Simulation summary

When Cu1 Mn3 O7 (P$\bar{1}$, No. 2) is calculated with r2SCAN+U, the total magnetic moment per atom is 0.7 μ_B/atom.

When Ag1 Se5 Ta35 Te5 (P4, No. 75) is calculated with r2SCAN+rVV10 (remark: the magnetic order is undecided), the total magnetic moment per atom is 0.0 μ_B/atom.

When Fe6 Ge1 Si1 (P$\bar{6}$m2, No. 187) is calculated with DFT (r2SCAN), the total magnetic moment per atom is 1.9 μ_B/atom.

When Al12 Ga3 Mo1 P1 Sb15 (R3m, No. 160) is calculated with r2SCAN+rVV10 (remark: the magnetic order is undecided), the total magnetic moment per atom is 0.1 μ_B/atom.